{"formula": "HgCuAgSiS4", "sg": "I-4", "xc": "r2SCAN", "density [g/cm³]": 5.30, "energy above competing phases [meV/atom]": 7, "cohesive energy [eV/atom]": 3.42}
{"formula": "Ti2SnO6", "sg": "P-31m", "xc": "r2SCAN+rVV10", "volume [Å³/atom]": 11}
{"formula": "gadolinium orthovanadate (GdVO4)", "sg": "I4_1/amd", "xc": "r2SCAN+U with the gap of HSE06, with independent particles", "film's extinction coefficient k at 193 nm": 0.86, "film's refractive index n at 193 nm": 2.35}
{"formula": "Hf5N2", "sg": "C2/c", "xc": "r2SCAN", "volume [Å³/atom]": 16}
{"formula": "Al3Sr3N5", "sg": "P-1", "xc": "r2SCAN", "static permittivity": 15}
{"formula": "LiGeNbO5", "sg": "Pnma", "xc": "HSE06", "calculated band gap [eV]": 5.2}
{"formula": "Bi2Te4O11", "sg": "C2/c", "xc": "r2SCANh", "calculated band gap [eV]": 4.1}
{"formula": "Ta4C3", "sg": "R3m", "xc": "r2SCAN, intrinsic part, bands filled at 300 K", "spin Hall conductivity in r2SCAN with the spin along its own flow [ħ/e S/cm]": 240, "spin Hall conductivity in r2SCAN [ħ/e S/cm]": -330}
{"formula": "Sc6N5", "sg": "C2/m", "xc": "r2SCAN", "phonon-limited resistivity at 300 K [μΩ cm]": 19}
{"formula": "Y3SbO7", "sg": "Cmcm", "xc": "HSE06", "calculated least direct gap [eV]": 5.13}
{"formula": "SnCu2Se2S", "sg": "Cc", "case": "(001) face", "xc": "r2SCAN", "surface energy [J/m2]": 0.3}
{"formula": "Ca8N5", "sg": "C2/m", "xc": "r2SCAN", "energy of formation [eV/atom]": -0.9}
{"formula": "Sr3InP3", "sg": "Pnma", "xc": "HSE06", "calculated band gap [eV]": 1.4}
{"formula": "AlTa3", "sg": "Pm-3n", "xc": "r2SCAN, from the optical spectrum", "plasma energy of the free electrons [eV]": 4.60}
{"formula": "SnIn2ZnP4", "sg": "I-42m", "xc": "Boltzmann equation in r2SCAN+rVV10", "ratio of the best direction's lattice thermal conductivity to the worst's at 300 K by the Boltzmann equation in r2SCAN": 1.00, "lattice thermal conductivity in its worst direction at 300 K by the Boltzmann equation in r2SCAN [W/(m K)]": 39.70, "mean width of the phonons, as a share of their frequency, in r2SCAN with dispersion forces at 300 K [%]": 0.3, "mean lattice thermal conductivity at 300 K by the Boltzmann equation in r2SCAN [W/(m K)]": 39.73}
{"formula": "Al8Zr3Y", "sg": "R3m", "xc": "r2SCAN", "remark": "the magnetic order is undecided", "largest atomic moment [μB]": 0.19, "magnetisation [T]": 0.02, "size of the spin polarisation at Fermi level [%]": 25, "lead of parallel spins over the best other order [meV per magnetic atom]": 2}